Calculated properties

r2SCAN meta-GGA predicts that the Mn-Al compound MnAl5 (R-3c, No. 167) has a net moment of 0.00 μB per atom.
r2SCAN+rVV10 predicts that the sodium gallium arsenide Na6GaAs3 (P-1, No. 2) has a volume of 24.0 Å³ per atom.
r2SCAN meta-GGA gives the Th-Ni-Al compound ThNi2Al3 (P6/mmm, No. 191) a density of 7.27 g/cm³, an energy above competing phases of -39 meV/atom, a cohesive energy of 5.00 eV/atom and a states at Fermi level of 0.41 per eV per atom.
r2SCAN+rVV10 predicts that 1T-TiTe2 (P-3m1) has a barrier to sliding of 3.48 meV/Å² and a barrier to sliding, at the harder gap if there are two of 3.48 meV/Å².
RPBE gives the (11-1) facet of Rb2GeSe3 (C2/m, No. 12) (remark: relaxed again to a c axis 9% longer than its try's) an adsorption energy of C by RPBE of 4.58 eV.
optB88-vdW gives the potassium thallium copper oxide KTl2CuO2 (Pnnm, No. 58) a volume of 22.9 Å³ per atom.
r2SCAN meta-GGA predicts that the Pu-In-Bi compound PuInBi2 (P4/mmm, No. 123) has a net moment of 0.00 μB per atom.
r2SCAN+rVV10, with faces that a learned potential relaxed and DFT didn't predicts that the scandium chromium germanide ScCrGe2 (Pbam, No. 55) has a formation energy of a 5 nm particle, from slabs that a learned potential relaxed and DFT didn't of -0.313 eV per atom.
r2SCAN+U predicts that the barium neodymium nickel oxide BaNd2NiO5 (Immm, No. 71) has a bulk modulus of 132 GPa.
r2SCAN+rVV10 predicts that V_Cd^{×} in cadmium zinc sulfide Cd2Zn3S5 (C2, No. 5) has a change of the net moment by a vacancy of 0.00 μB.
r2SCAN+rVV10 gives Ag2Al2Te3S (C2, No. 5) a volume of 27.6 Å³ per atom.
r2SCAN+rVV10 gives InSbSe (P21/m, No. 11) an energy of formation of -0.45 eV per atom.
the study of doping limits (r2SCAN+rVV10, against HSE06's band edges) gives the bismuth aluminum oxide BiAlO3 (Pcca, No. 54) a p-type doping limit above the valence-band top of 1.00 eV.
r2SCAN meta-GGA predicts that the (11-20) facet of nickel zinc antimonide NiZnSb2 (P-3m1, No. 164) (spin-restricted) has a surface energy of 0.59 J/m².
r2SCAN+rVV10 gives CuCrAs2S6 (C2, No. 5) a shear modulus of 18 GPa and a Young's modulus of 45 GPa.
r2SCAN meta-GGA predicts that the (111) facet of strontium ruthenium oxide Sr2Ru3O8 (C2/m, No. 12) has a surface energy of 0.92 J/m².
r2SCAN meta-GGA gives MoGeAs (C2/m, No. 12) a volume of 16.9 Å³ per atom.
HSE06 with spin-orbit coupling gives cerium brannerite (CeTi2O6) an excess of the least direct gap over the band gap by HSE06 with spin-orbit coupling of 0.10 eV and a narrowing of HSE06's band gap by spin-orbit coupling of 0.12 eV.
DD-r2SCANH with spin-orbit coupling predicts that Ba2SrSeO6 (Fm-3m, No. 225) has a calculated band gap of 5.83 eV.
r2SCAN+rVV10 predicts that the (100) facet of La-Pd-Al compound LaPd2Al2 (P4/nmm, No. 129) has a surface energy of 1.45 J/m².
a search for hops corrected in HSE06 (with a learned potential, which alone relaxed some or all structures) predicts that scheelite calcium tungstate (ion: Cu, by: interstitial, directions: 1) has a migration barrier for interstitial Cu along the easiest path, by HSE06 of 1.09 eV.
r2SCAN meta-GGA predicts that the (11-2) facet of Co-Ga compound Co5Ga (C2/m, No. 12) has a work function of 4.92 eV.
r2SCAN meta-GGA predicts that Sc8Sb4S3 (R-3m, No. 166) has a density of 4.62 g/cm³, an energy above competing phases of 150 meV/atom, a cohesive energy of 4.74 eV/atom and a states at Fermi level of 0.56 per eV per atom.
HSE06 hybrid DFT gives BaMo3O10 (P21/c) a calculated least direct gap of 3.91 eV, a density of 4.88 g/cm³ and an energy above competing phases of 18 meV/atom.
r2SCANh predicts that Ag16Cd8ZrSi7S32 (Cm, No. 8) has a volume of 22.5 Å³ per atom.
the study of doping limits (r2SCAN, against HSE06's band edges) predicts that the copper tungsten oxide Cu2WO4 (P-1, No. 2) has a n-type doping limit below the conduction-band bottom of 1.071 eV and a p-type doping limit above the valence-band top of 0.06 eV.
GGA-PBEsol gives the La-Hg compound La3Hg (P63/mmc, No. 194) a bulk modulus of 44 GPa.
r2SCAN+U gives V_Mo^{×} in yttrium molybdenum oxide YMoO3 (Pnma, No. 62) a change of the net moment by a vacancy of 0.00 μB.
r2SCAN+rVV10 gives RaLaAuS3 (Cmcm) an electrons' least distance to the next band, among the states near their edge of 0.18 eV, an electron mass in the lightest direction of 0.31 mₑ, an electron mass in the heaviest direction of 0.37 mₑ, a distance from the electrons' edge to the other spin's of 0.00 eV, an electrons' distance to the next band at their edge of 0.50 eV and a holes' least distance to the next band, among the states near their edge of 0.08 eV.
RPBE predicts that the (010) surface of Y3GaO (Cmcm) (remark: on (010), next to Y) has a barrier to splitting gaseous H2 in RPBE of 0.04 eV, a transition-state energy for splitting H2 in RPBE of 0.04 eV and an energy of H2's fragments side by side in RPBE of -1.59 eV.
r2SCAN meta-GGA gives the (112) facet of Ba24MnSi7O40 (I-4m2, No. 119) a surface energy of 1.93 J/m².
r2SCAN+rVV10 predicts that the (001) facet of Au2Ga2Te3Se (C2, No. 5) has a surface energy of 0.33 J/m².